{"formula": "ordered Ge₀.₂₅Si₀.₇₅", "sg": "P2/m", "case": "+0.5% strain applied along the [100] axis", "xc": "GFN1-xTB (tight binding)", "strain energy per atom [meV atom⁻¹]": 0.253, "uniaxial stress (tension positive) [GPa]": 0.715}